Calculations on tantalum at the Σ5 (210)[001] symmetric tilt grain boundary in fcc copper (substitutional at the most open Cu site, one solute per 0.86 nm²) with r2SCAN (remark: this method missed its lab check) yield a segregation energy from a substitutional site in bulk Cu (negative if bound) of -0.55 eV.
Calculations on Sn at the Cu(111)/C-terminated 3C-SiC(-1-1-1) coincidence interface (interfacial solute density of one atom per 0.72 nm², 13:9 surface cells in coincidence at 13.9°, SiC side strained by -1.4% and -1.4%) with RPBE (remark: not checked against measurements; an idealized interface, with no sites tried inside the SiC) yield a segregation energy from a substitutional site in bulk Cu (negative if bound) (most stable site) of -0.32 eV.
Calculations on indium at the coincidence-lattice interface of copper (111) with the nitrogen-terminated (0001) face of WC-type TaN (substituting for Cu 0.8 Å from the interface plane, one solute atom per 0.66 nm², matched at 4:3 surface cells, rotated by 30°, TaN strained by -0.6% and -0.6%) with r2SCAN (remark: not checked against measurements; an idealized interface, with no sites tried inside the TaN) yield a segregation energy from a substitutional site in bulk Cu (negative if bound) of 0.22 eV.
Calculations on Mg at the Cu(111)/TiN(111) coincidence interface with Ti-terminated TiN (interfacial solute density of one atom per 0.66 nm², 4:3 surface cells in coincidence at 30°, TiN side strained by -2.4% and -2.4%) with PBEsol (remark: not checked against measurements; an idealized interface, with no sites tried inside the TiN) yield a segregation energy from a substitutional site in bulk Cu (negative if bound) (most stable site) of -0.02 eV.
Calculations on interfacial Ag in the Cu(111)/bcc-Ta(110) coincidence-lattice supercell (solute replaces Cu, solute–interface distance 3.1 Å, concentration 1 atom per 0.78 nm², surface meshes matched 14:10, azimuthal rotation 10.2°, epitaxial strains in Ta of 3.1% and -2.7%) with r2SCAN (remark: not checked against measurements; an idealized interface, with no sites tried inside the Ta) yield a segregation energy from a substitutional site in bulk Cu (negative if bound) of -0.17 eV.
With r2SCAN, we obtain for Ni at the coincidence boundary between Cu (111) and Ru (0001) (substituting on the most compressed Cu site, one solute atom per 0.72 nm², matched at 13:12 surface cells, rotated by 16.1°, Ru strained by -2.7% and -2.7%) (remark: not checked against measurements; an idealized interface, with no sites tried inside the Ru) a segregation energy from a substitutional site in bulk Cu (negative if bound) of 0.03 eV.
With RPBE, we obtain for Sn at the coincidence boundary between Cu (111) and Ti (0001) (area per solute 0.66 nm², surface cell ratio 4:3, relative rotation 30°, residual Ti strain -0.6% / -0.6%) (remark: not checked against measurements; an idealized interface, with no sites tried inside the Ti) a segregation energy from a substitutional site in bulk Cu (negative if bound) (most stable site) of -0.26 eV.
With r2SCAN, we obtain for interfacial In in the Cu(111)/Si3N4(0001) coincidence interface (beta polymorph of Si3N4) (substituting on the most compressed Cu site, one solute atom per 0.50 nm², matched at 9:1 surface cells, rotated by 0°, Si3N4 strained by -0.3% and -0.3%) (remark: not checked against measurements; an idealized interface, with no sites tried inside the Si3N4) a segregation energy from a substitutional site in bulk Cu (negative if bound) of 0.08 eV.